DFT results

Compound & System & Method & Remark & Result \\
\hline
amorphous SiO₂ with 4.1 OH/nm² & band of the Si-O stretch of O bonded to Ru and Si (one mode per cell) at the reacting site before the step O-H* + O-Ru(C5H5)* → (O)2Ru* + CpH (earlier: RuCp2 binds at O-H and loses Cp as CpH), computational cell 1.5 nm² in area & r2SCAN+rVV10 & not checked against measurements; one small patch, and a learned potential made the glass & surface-normal component of the infrared intensity per cell 100 km/mol \\
otherwise H-covered Si(110) & band of the antisymmetric deformation of SiH3 bonded to Ge (mixed with the antisymmetric deformation of SiH3 bonded to Si; 2 modes per cell) at the reacting site after the step Si2H6(g) → SiH3* + SiH3* (at two bonded surface atoms (bare Si and bare Ge)), 1.3 nm² cell & DFT (PBEsol) & not checked against measurements; the product may have lower forms; rough, from few k-points & absolute IR intensity A per cell (E ∥ surface, both directions summed) 89 km/mol \\
β-Si₃N₄(0001) with NH₂ and NH coverages of 6.0 and 6.0 nm⁻² & band of the symmetric N-H stretch of hydrogen-bonded NH2 bonded to Hf and Si (one mode per cell) at the reacting site before the step N-HfCl3* + N2H4 → N-HfCl2(NHNH2)* + HCl (earlier: HfCl4 binds at N-H and loses Cl as HCl), computational cell 1.5 nm² in area & r2SCAN+rVV10 & not checked against measurements & surface-normal component of the infrared intensity per cell 11 km/mol \\
amorphous InGaZnO₄ with 6.9 OH/nm² & band of the bend of OH bonded to two Zn (the lower in wavenumber of 2 such; one mode per cell) at the reacting site before the step O-H* + O-SiH2(NHtBu)* → (O)2SiH2* + tBuNH2 (earlier: SiH2(NHtBu)2 binds at O-H and loses NHtBu as tBuNH2), computational cell 1.2 nm² in area & r2SCAN+rVV10 & not checked against measurements; one small patch, and a learned potential made the glass; less sure, as it couples to atoms that were held & surface-normal component of the infrared intensity per cell 0.1 km/mol \\